compound & system & functional & remark & energy of the unreacted molecule adjacent to the bond vs. the isolated molecule and guest-free glass [eV] \\
\hline
borophosphosilicate glass with three B and two P to 14 Si (modelled as Si28B6P4O75) & reaction Si-O + H2 → Si-H + H-O of one molecule with one Si-O bond, at one 1.61 Å bond picked as typical, with the attacked Si bonded to 4 O, and the leaving O to 2 Si at an angle of 137° to the bond & r²SCAN+rVV10 & not checked against measurements; the glass is a bond-switching model & 0.01 \\
low-k organosilicate glass (SiCOH) with a 1:3 CH3:Si ratio (Si$_{30}$C$_{10}$O$_{55}$H$_{30}$ supercell) & reaction Si-CH3 + H2 → Si-H + CH4 of one molecule with one Si-CH3 bond, at a typical Si–C linkage of 1.84 Å, target Si bonded to 3 O and 1 C, leaving C to 3 H and 1 Si, with Si–C–X angles of 111°, 111° and 111° & r²SCAN on r²SCAN+rVV10 geometries & not checked against measurements; the glass is a bond-switching model & 0.03 \\
porous OSG (SiCOH) network of composition Si$_{27}$C$_{18}$O$_{45}$H$_{54}$ with three Si atoms for every two methyl groups & reaction Si-CH3 + H2 → Si-H + CH4 of one molecule with one Si-CH3 bond, 1.84 Å bond selected for a low-energy activated complex, first shell of 3 O and 1 C for the attacked Si, 3 H and 1 Si for the leaving C, Si–C–neighbor angles 109°, 111°, 112° & PBE0-D3(BJ) on r²SCAN+rVV10 geometries & not checked against measurements; the glass is a bond-switching model & -0.09 \\
OSG network (SiCOH) of composition Si$_{32}$C$_{16}$O$_{48}$H$_{32}$ whose bridging units are 25% CH$_2$ & reaction Si-C + NH3 → Si-NH2 + H-C of one molecule with one Si-C bond, 1.88 Å bond selected for a low-energy activated complex, first shell of 1 O and 3 C for the attacked Si, 2 H and 2 Si for the leaving C, Si–C–neighbor angles 103°, 112°, 120° & PBE0-D3(BJ) on r²SCAN+rVV10 geometries & not checked against measurements; the glass is a bond-switching model & 0.79 \\
borosilicate glass with four B to 15 Si (modelled as Si30B8O72) & reaction B-O + H2O → B-OH + H-O of one molecule with one B-O bond, at one 1.36 Å bond picked for a low transition state, with the attacked B bonded to 3 O, and the leaving O to 1 B and 1 Si at an angle of 141° to the bond & r²SCAN on r²SCAN+rVV10 geometries & not checked against measurements; the glass is a bond-switching model & -0.39 \\
a-SiOCN (11 at.% H, Si$_{40}$O$_{40}$N$_{18}$C$_{10}$H$_{14}$ supercell) & reaction Si-C + H2 → Si-H + H-C of one molecule with one Si-C bond, attack at the Si of one SiO3C1 unit, 1.98 Å bond picked for low final-state energy, leaving C attached to 2 H and 2 Si at 101°, 102° and 140° to this bond & r²SCAN+rVV10 & not checked against measurements; the glass is a bond-switching model & -0.13 \\
H-containing amorphous SiBCN (8 at.% H, simulated as Si$_{28}$B$_{24}$N$_{54}$C$_{8}$H$_{10}$) & reaction B-N + NH3 → B-NH2 + H-N of one molecule with one B-N bond, at one 1.45 Å bond picked as typical, with the attacked B bonded to 2 N and 1 C, and the leaving N to 1 B and 2 Si at angles of 104° and 116° to the bond & PBE0-D3(BJ) on r²SCAN+rVV10 geometries & not checked against measurements; the glass is a bond-switching model; other bonds change too; this glass's gap and easiest reactions may be those of defects & -1.37 \\
a-SiCN:H with 39 at.% H (modeled as Si$_{36}$N$_{22}$C$_{28}$H$_{54}$) & reaction Si-C + H2 → Si-H + H-C of one molecule with one Si-C bond, one typical bond, r(Si–C) = 1.89 Å, CN(attacked Si) = 1 N + 3 C, CN(leaving C) = 4 Si, θ at C = 89°, 104°, 132° relative to the bond & rev-vdW-DF2 on r²SCAN+rVV10 geometries & not checked against measurements; the glass is a bond-switching model & 0.11 \\
Si$_{32}$P$_4$O$_{74}$ supercell representing PSG with Si/P = 8 & reaction P=O + H2O → P(OH)-OH of one molecule with one P=O bond, one typical site, bond length 1.45 Å, first shell of attacked P: O at 1.45, 1.57, 1.57, 1.58 Å, first shell of double-bonded O: 1 P & r²SCAN on r²SCAN+rVV10 geometries & not checked against measurements; the glass is a bond-switching model & -0.30 \\
hydrogenated amorphous silicon, with 10% H (modelled as H12Si108) & reaction Si-H + H2 → Si-H + H2 of one molecule with one Si-H bond, at one 1.5 Å bond picked as typical, with the attacked Si bonded to H at 1.50, Si at 2.38, Si at 2.39 and Si at 2.41 Å, and the leaving H to 1 Si & r²SCAN on r²SCAN+rVV10 geometries & not checked against measurements; a learned potential made the glass; some cells of the glass have a lower form & 0.23 \\
amorphous hydrogenated silicon nitride (SiN:H) with 20 atomic percent hydrogen (simulation cell Si$_{44}$N$_{62}$H$_{26}$) & reaction Si-N + H2S → Si-SH + H-N of one molecule with one Si-N bond, one bond chosen as representative, 1.75 Å long, coordination 4 N at the attacked Si and 3 Si at the leaving N, angles to the bond at that N 112° and 124° & r²SCAN+rVV10 & not checked against measurements; the glass is a bond-switching model & 0.81 \\
amorphous SiO$_2$ containing one OH for every six silicon atoms (simulated as Si$_{36}$O$_{75}$H$_6$) & reaction Si-O + H2O → Si-OH + H-O of one molecule with one Si-O bond, at a typical Si–O–Si linkage of 142°, breaking bond 1.62 Å, target Si bonded to 4 O, leaving O to 2 Si & rev-vdW-DF2 on r²SCAN+rVV10 geometries & not checked against measurements; the glass is a bond-switching model & -0.68 \\
hydrogenated amorphous silicon-carbon alloy (a-SiC:H) with 42 at.% H (model composition Si$_{40}$C$_{44}$H$_{60}$) & reaction Si-CH3 + H2O → Si-OH + CH4 of one molecule with one Si-CH3 bond, at one typical 1.88 Å bond of the attacked SiC4 unit, leaving-group C attached to 3 H and 1 Si, its other bonds at 106°, 108° and 120° to this one & r²SCAN on r²SCAN+rVV10 geometries & not checked against measurements; the glass is a bond-switching model & -0.07 \\
amorphous Ga2O3 & reaction Ga-O + H2O → Ga-OH + H-O of one molecule with one Ga-O bond, at one 1.79 Å bond picked for a low product, with the attacked Ga bonded to 4 O, and the leaving O to 2 Ga at an angle of 103° to the bond & PBE0-D3(BJ) on r²SCAN+rVV10 geometries & not checked against measurements; a learned potential made the glass; other bonds change too; the search is unsure in glasses with a metal & -0.93 \\
amorphous silicon oxyfluoride (SiOF) whose F atomic fraction is 7% (represented by Si$_{36}$F$_8$O$_{68}$) & reaction Si-F + HF → Si-F + HF of one molecule with one Si-F bond, for a single site chosen for its low-energy product, bond length 1.59 Å, the Si under attack bound to 1 F and 3 O and the departing F to 1 Si & r²SCAN+rVV10 & not checked against measurements; the glass is a bond-switching model & -0.48 \\
organosilica glass (SiCOH) with equimolar CH3 and Si (model composition Si$_{22}$C$_{22}$O$_{33}$H$_{66}$) & reaction Si-CH3 + HF → Si-F + CH4 of one molecule with one Si-CH3 bond, 1.85 Å bond selected for a low-energy activated complex, first shell of 2 O and 2 C for the attacked Si, 3 H and 1 Si for the leaving C, Si–C–neighbor angles 111°, 111°, 113° & PBE0-D3(BJ) on r²SCAN+rVV10 geometries & not checked against measurements; the glass is a bond-switching model & -0.42 \\